First-principles data

compound	symmetry	functional	G [GPa]	elastic modulus [GPa]	Poisson ratio	crystal density [g cm⁻³]	B [GPa]	universal anisotropy index (5G_V/G_R + K_V/K_R − 6)
Al2Ca3Ge2	Immm	DFT-r2SCAN	37.6	90.5	0.20	3.05	49.8	0.27
Bi7Zr10	P-31m	DFT-r2SCAN	43.3	114	0.32	9.75	103	0.28
PtFeV6	Pm-3	DFT-r2SCAN	115	293	0.27	8.78	212	0.31
Zn3NiSc4	P4/mmm	DFT-r2SCAN	46.9	120	0.28	5.10	89.5	0.82
BiPd6Hf	P4/mmm	DFT-r2SCAN	58.7	157	0.34	12.9	159	0.17
Pd3P2Se6S2	P-3m1	r2SCAN+rVV10	10.0	25.5	0.27	4.69	18.4	0.49
AgCuPd2Sc4	R-3m	DFT-r2SCAN	34.2	92.6	0.36	6.46	107	0.12
C6H7NS	Pc	r2SCAN+rVV10	5.8	15.4	0.33	1.40	9.5	4.5
Pt3FeCa2Si4	P-4m2	DFT-r2SCAN	46.2	123	0.34	8.10	126	0.41
Mn4Sr7O12	P21/c	r2SCAN+U	51.6	130	0.26	5.06	87.8	0.15
IrYLaGe2	C2/m	DFT-r2SCAN	42.0	109	0.30	8.14	86.9	0.41
TaTi2Ge	P4/mmm	DFT-r2SCAN	46.7	127	0.36	8.87	150	6.0
VRhIrGa	I-4m2	DFT-r2SCAN	94.9	252	0.33	12.6	246	0.61
Sc2Cu2Ge4O13	P21/m	DFT-r2SCAN	44.2	114	0.28	4.51	76.7	1.1
GaAg3Mg4	P4/mmm	DFT-r2SCAN	26.6	70.4	0.32	5.61	66.3	4.2
Cu2BiLaO2Se2	P4mm	DFT-r2SCAN	28.4	76.4	0.34	7.78	79.7	1.3